DFT results

## Zn3TeSe2 (#9)
r2SCAN with spin-orbit coupling results
linear-in-k spin-splitting parameter of the conduction band edge from r²SCAN: 0.02 eV Å
Rashba-like share of the spin pattern at the bottom of the conduction band (r2SCAN meta-GGA): 0.00 %
r2SCAN VBM valley splitting: 0.000 meV

## Ag2CdSiTe4 (#121)
r2SCAN with spin-orbit coupling results
linear-in-k spin-splitting parameter of the conduction band edge from r²SCAN: 0.08 eV Å
Rashba-like share of the spin pattern at the bottom of the conduction band (r2SCAN meta-GGA): 0.00 %
single-axis share of the spin texture at the conduction band minimum in r²SCAN: 50 %
r2SCAN overall share of conduction-band-edge spins along a single axis: 50 %
r2SCAN VBM valley splitting: 0.000 meV